First-principles data

Crystal & Space group & System & Theory & Remark & Result & experiment \\
\hline
Pt2Si & I4/mmm & - & r²SCAN & - & E_form -0.77 eV/atom & formation enthalpy = -213 kJ/mol (298 K) \\
ZnIn2Te4 & I-4 & - & rVV10 & - & average volume per atom 35.0 A^3/atom & - \\
Ti2InC & P63/mmc & - & r²SCAN & - & E_form -0.80 eV/atom & - \\
Ba2SmInTe5 & Cmc21 & on the r2SCAN+rVV10 structure & G₀W₀@HSE06 & 4f levels left out & calculated minimum direct energy gap 1.83 eV & - \\